First-principles data

Cs2CuF6 [Fm-3m], substitutional Rb impurity at the Cs site, doped with 25% rubidium by PBE+U => net spin moment of the cell 2.107 μB, largest spin moment on one atom 0.797 μB
Ca2Mn3O8 [C2/m], Cr substituting for Mn (site 2 of 2), 1 in 6 by DFT (PBEsol) => net spin moment of the cell 17 μB, largest spin moment on one atom 2.430 μB
Hf2ZrS5Se [P3m1], substitutional Sb impurity at the Se site, on 1 of 4 sublattice sites by PBE+D3(BJ) (remark: doubtful: the moment doesn't fit the electron count, so bands are partly filled on this k-mesh) => net spin moment of the cell 0.668 μB, largest spin moment on one atom 0.129 μB
WMo3S6Se2 [P3m1], neutral vacancy on the Mo sublattice (site 3 of 3), 36-atom simulation cell by DFT (PBE) => net spin moment of the cell 0.001 μB, largest spin moment on one atom 0.000 μB
SiO2 [P6322], substitutional B impurity at the Si site, on 1 of 12 sublattice sites by r²SCAN+rVV10 => net spin moment of the cell 1 μB, largest spin moment on one atom 0.173 μB
MgCd2Zn3O6 [C222], neutral Zn vacancy (site 2 of 2), 24-atom cell by DFT (PBE) => net spin moment of the cell 2 μB, largest spin moment on one atom 0.371 μB
MnSb2Se4 [C2/m], substitutional Ti impurity at the Sb site (5-fold site), doped with 12.5% titanium by rev-vdW-DF2 (remark: doubtful: the moment doesn't fit the electron count, so bands are partly filled on this k-mesh) => net spin moment of the cell 20.75 μB, largest spin moment on one atom 4.189 μB
GeBiSbSe4, substitutional Mg impurity at the Sb site in a sheet, on 1 of 4 sublattice sites by DFT-LDA (remark: doubtful) => net spin moment of the cell 0.258 μB, largest spin moment on one atom 0.020 μB
Cs3BiSbBr9 [P3m1], neutral Cs interstitial, 28-atom cell by DFT (PBE) (remark: doubtful: the moment doesn't fit the electron count, so bands are partly filled on this k-mesh) => net spin moment of the cell 0.776 μB, largest spin moment on one atom 0.082 μB
CaMgFeH6 [F-43m], substitutional In impurity at the Fe site, on 1 of 4 sublattice sites by DFT (PBEsol) (remark: doubtful) => net spin moment of the cell 0.407 μB, largest spin moment on one atom 0.097 μB
Mg3Zn5S4Se4 [Pm], neutral Zn vacancy (site 4 of 5), 32-atom cell by DFT (PBEsol) (remark: doubtful: the moment doesn't fit the electron count, so bands are partly filled on this k-mesh) => net spin moment of the cell 1.133 μB, largest spin moment on one atom 0.141 μB
Ba2MnO3 [C2/c], neutral O self-interstitial, 24-atom simulation cell by DFT (PBE) (remark: not the ground state) => net spin moment of the cell 18 μB, largest spin moment on one atom 3.661 μB
Al3As2Sb [I-4m2], substitutional Ge impurity at the Al site (next to 4 As), on 1 of 15 sublattice sites by LAK (remark: doubtful) => net spin moment of the cell 1 μB
cubic AlAs, neutral vacancy on the Al sublattice, 32-atom simulation cell by PBE+D3(BJ) (remark: doubtful: the moment doesn't fit the electron count, so bands are partly filled on this k-mesh) => net spin moment of the cell 1.692 μB, largest spin moment on one atom 0.143 μB
LaScSi2O7 [C2], substitutional N impurity at the O site (site 3 of 4), doped with 7.14% nitrogen by DFT (PBEsol) => net spin moment of the cell 1 μB, largest spin moment on one atom 0.691 μB
kyanite (Al2SiO5) [P-1], neutral Si vacancy (site 1 of 2), 32-atom cell by PBE+D3 => net spin moment of the cell 4 μB, largest spin moment on one atom 0.716 μB